Task: estimate the PBEsol result for zeta′-SnAu₅ (biaxial ε∥ = +3%, (0001) plane).
Answer: average in-plane stress (tensile positive) 3.832 GPa

Task: estimate the HSE06 result for LaNd2SnO in P4/mmm (+2% biaxial strain in the (001) plane, other dimensions held).
Answer: average in-plane stress (tensile positive) 3.153 GPa

Task: estimate the r2SCAN result for Ir₃ZrY₂ in #123 (biaxial ε∥ = +1%, (001) plane).
Answer: average in-plane stress (tensile positive) 2.390 GPa

Q: What does PBEsol give for Cu₂BaO₂ in #141 (biaxial ε∥ = -3%, (110) plane)?
A: The average in-plane stress (tensile positive) is -3.412 GPa.

Q: What does r2SCAN give for BiSc₂LiO₆ in #146 (-2.25% biaxial (0001) strain at constant perpendicular cell length)?
A: The average in-plane stress (tensile positive) is -8.069 GPa.

Q: What does OFR2 give for ordered Sr₀.₅Ca₀.₅Pt₂Sb₂ in #99 (biaxial ε∥ = +1.5%, (001) plane)?
A: The average in-plane stress (tensile positive) is 1.208 GPa.

Task: estimate the N12 result for Ba2ZnAl in Imm2 (-2.25% biaxial strain in the (100) plane).
Answer: average in-plane stress (tensile positive) -1.666 GPa

Task: estimate the MS-PBEl result for InSb in #63 (biaxial ε∥ = +1%, (100) plane).
Answer: average in-plane stress (tensile positive) 0.914 GPa